DFT results

r²SCAN+U run on ZrMoO4 (P2/c, #13) finished: bulk modulus B = 210 GPa